Simulation summary

1. LaRu3B2 (space group #191): r2SCAN meta-GGA a-axis resistivity at 300 K 44 μΩ-cm, electrical resistivity along the c axis at 300 K 27 μΩ-cm
2. BaGaH5 (space group #4): r2SCAN meta-GGA mean Ba on-site force constant 71 N/m, mean Ga on-site force constant 277 N/m, mean H on-site force constant 74 N/m
3. benitoite-type BaSi4O9: r2SCAN meta-GGA square root of the per-axis mean-square displacement (MSD) of Ba at 0 K 0.039 Å, square root of the per-axis mean-square displacement (MSD) of Si at 0 K 0.039 Å, square root of the per-axis mean-square displacement (MSD) of O at 0 K 0.055 Å
4. CrSnRuO6 (space group #102), absolute temperature 600 K: r2SCAN+U median mean free path (MFP) of heat-conducting phonons 47 nm, median v_g of heat-carrying phonons 3.8 km/s, median phonon scattering time for heat-carrying modes 9.2 ps